First-principles data

compound	space group	case	theory	mean atomic volume [Å^3/atom]
Ga2AlP3	P3m1	-	PET-OMAD-S+D3(BJ) (machine-learned potential)	19.7
Ba2ScNbO6	P4/mmm	(001)-plane biaxial strain: -3%	r2SCAN meta-GGA	13.5